Calculated properties

## Al1 Fe3, (10$\bar{1}$0) thin film, about 9 Å thick ({10-10} on the underlying hexagonal axes)
DFT (LDA) results
N(E) within ~0.2 eV of E$_{F}$: 1.110 states/eV per atom
DOS spin polarization near E$_{F}$: 5.75 %
largest atomic spin magnetic moment: 1.988 Bohr magnetons

## Co6Ga5Al in Cmmm, (010) surface, 18.1 Å film
N12 results
N(E) within ~0.2 eV of E$_{F}$: 0.553 states/eV per atom

## HfNi2B2 in I4/mmm, (100) surface, 10.2 Å film
DFT-PBEsol results
N(E) within ~0.2 eV of E$_{F}$: 0.759 states/eV per atom

## At1 Ba2 N2 in C2/c, (010) surface plane, 4.4 Å film
DFT-PBEsol results
remark: doubtful
N(E) within ~0.2 eV of E$_{F}$: 0.459 states/eV per atom